DFT results

Ru3OsTe4Se4 in C2/m; PET-MAD-S 1.6 (machine-learned potential); transverse wave speed cT in a polycrystalline solid: 2.936 km/s; Debye temperature from elastic constants: 350.3 K
IrFe3Si4 in #146, point defect V_Si^{0} (next to 5 Fe, 2 Ir and 6 Si), periodic cell with 32 atoms; DFT (PBEsol); average outward displacement of the defect's nearest neighbors: -0.040 Å; maximum host-atom displacement: 0.143 Å
FeSi-type AlPt; MS0; N(E) within ~0.4 eV of EF: 0.227 states/eV per atom
BaSr2Cu in R3m, neutral Cu vacancy, 28-atom cell; HSE06 hybrid DFT; N(E) within ~0.4 eV of EF: 0.908 states/eV per atom
Ge2Te3, point defect Al_Ge (4-fold site) in a sheet, 6.25% Al-doped; HSE06 hybrid DFT; work function Φ: 5.23 eV
Pt6CrNb in #123, point defect H_i^{0}, periodic cell with 32 atoms; HSE06 hybrid DFT; N(E) within ~0.4 eV of EF: 0.344 states/eV per atom; spin polarization near the Fermi level: 20.46 %; M_tot per cell: 15.38 μB; largest on-site spin moment: 3.587 μB
Cu2Pd3 in #123; HSE06 hybrid DFT; calculated energy gap: 0.00 eV
NiTiHfSi3 (010) in #38, thickness t = 3.7 Å; mBEEF; net magnetization: 0.36 Bohr magnetons per atom
InAl4As3Sb2 in Imm2, (010) surface, 8.4 Å film; MS-B86bl; E_vac − E_VBM: 4.94 eV
perovskite SnCaO3 (100), thickness t = 5.7 Å; DFT-LDA (remark: doubtful: it includes the strain energy of another functional's geometry); surface energy per unit area: 1.35 J/m2
PtHf2S2TeSe3 in #8; rev-vdW-DF2 (remark: doubtful: the gap is so narrow that the bands may be inverted); harmonic mean of the directional hole effective masses: 0.315 m₀
B3NPAs in Cm, (010) surface, 7.4 Å film; r2SCAN meta-GGA; calculated lowest direct bandgap: 1.523 eV